compound	system	theory	remark	result
am-Al2O3 with a surface OH concentration of 7.2 per nm²	C atom (bonded to 3 H and N; C-N 1.46 Å) of intact adsorbed Mo(NMe2)4, adsorbate coverage of 0.90 per nm²	r2SCAN ΔSCF on r2SCAN+rVV10 geometries	its lab check passed, but had no case like this; one small patch, and a learned potential made the glass; the surface is metastable, as it has a lower form; at best metastable, as a reacted form is lower	BE(C 1s) relative to E_vac of the surface prior to adsorption (single-line experimental calibration) 290.09 eV
hydroxylated α-cristobalite SiO2(101) (single silanols, 4.9 OH/nm²)	C atom (in C10H24MoN3; bonded to N and 3 C; one of 2 alike) of the adsorbed product of the step O-H* + Mo(NtBu)2(NMe2)2 → O-Mo(NtBu)2(NMe2)* + HNMe2, adsorbate coverage of 0.61 per nm²	PBEsol ΔSCF on r2SCAN+rVV10 geometries	its lab check passed, but had no case like this; the product may have lower forms	BE(C 1s) relative to E_vac of the surface prior to adsorption (single-line experimental calibration) 291.31 eV
bare TiN(100)	C atom (bonded to H, 2 C and Hf; one of 5 alike) of intact adsorbed HfCp(NMe2)3, coverage 0.86 per nm²	RPBE ΔSCF on r2SCAN+rVV10 geometries	its lab check passed, but had no case like this; the hole is probably overscreened in this small cell; a charge-transfer final state, so the main line may lie higher	C 1s XPS peak position on a Fermi-referenced binding-energy scale calibrated with one measured line 285.43 eV
gaseous triethoxoantimony (Sb(OEt)3)	C atom (bonded to 2 H, O and C; one of 3 alike), isolated molecule	r2SCAN ΔSCF on r2SCAN+rVV10 geometries	its lab check passed, but lacked some of these elements	C 1s BE (vs. E_vac, one-point calibration to experiment) 291.78 eV; ΔBE(C 1s) vs. gas-phase CH4 (reference C bonded to 4 H) 0.94 eV; initial-state contribution to the carbon 1s chemical shift from carbon with 4 bonded hydrogen neighbours in CH4 vapour 1.83 eV; C 1s core-level shift minus its initial-state part, relative to C bonded to 4 H in gas-phase CH4 -0.89 eV
adsorbate-free Si(100) with buckled Si-Si dimers in a p(2×2) arrangement	C atom (bonded to 3 H and C) of intact adsorbed Pt(MeCp)Me3, adsorbate coverage of 0.85 per nm²	HSE06 ΔSCF on r2SCAN+rVV10 geometries	its lab check passed, but had no case like this; partly dissociated, with a bond stretched by over 18%; at best metastable, as a reacted form is lower	BE(C 1s) relative to E_vac of the surface prior to adsorption (single-line experimental calibration) 290.15 eV
bare Mo(110) slab	C atom (bonded to 3 H and C; one of 4 alike) of intact adsorbed SiH3(NiPr2), adsorbate coverage of 0.89 per nm²	r2SCAN ΔSCF on r2SCAN+rVV10 geometries	its lab check passed, but had no case like this; at best metastable, as a reacted form is lower	C 1s XPS peak position on a Fermi-referenced binding-energy scale calibrated with one measured line 285.02 eV
bare Rh(111) slab	C atom (in C5O5W; bonded to O and W, and to 3 Rh of the surface) of the adsorbed product of the step W(CO)5* → W(CO)4* + CO* (earlier: W(CO)6 dissociates at its bond to CO), adsorbate coverage of 1.01 per nm²	r2SCAN ΔSCF on r2SCAN+rVV10 geometries	its lab check passed, but had no case like this; the product may have lower forms	C 1s XPS peak position on a Fermi-referenced binding-energy scale calibrated with one measured line 285.24 eV
bare Ru(0001)	C atom (in CH3; bonded to 3 H, and to 3 Ru of the surface) of reacted AlMe2Cl (split into CH3Al (on Ru), CH3 (on Ru) and Cl (on Ru)), coverage 0.99 per nm²	RPBE ΔSCF on r2SCAN+rVV10 geometries	its lab check passed, but had no case like this; other products may be lower	C 1s XPS peak position on a Fermi-referenced binding-energy scale calibrated with one measured line 284.19 eV